Calculated properties

At the BEEF-vdW (VASP) level, oxygen on Ru(0001) at +2% strain, after 30 L of O2 at 400 K shows an adsorption energy of the last O atoms of -1.86 eV and a mean O adsorption energy of -2.27 eV.